Computed values

Crystal  Space group  Theory  Result
ReF6  R-3m  r²SCAN+rVV10  theoretical least direct gap 0.56 eV
CsNiMnF$_{6}$  Imma  r2SCAN  theoretical least direct gap 1.10 eV
K$_{7}$Mn$_{2}$O$_{6}$I$_{3}$  Cm  r2SCAN  theoretical least direct gap 2.95 eV
RbF$_{3}$  R$\bar{3}$m  PBE0  theoretical least direct gap 5.43 eV; density 2.38 g/cm³; energy above competing phases 83 meV/atom
Tl$_{2}$Se (thallous selenide)  P31m  HSE06  theoretical least direct gap 1.48 eV; theoretical band gap with spin-orbit coupling 1.02 eV
CaFeO$_{2}$  I4$_{1}$/amd  HSE06  theoretical least direct gap 3.17 eV; density 4.44 g/cm³
SrAuF  P4/nmm  r2SCAN  theoretical least direct gap 1.17 eV
Y$_{2}$Mg$_{2}$N$_{3}$Cl  R$\bar{3}$m  HSE06  theoretical least direct gap 2.71 eV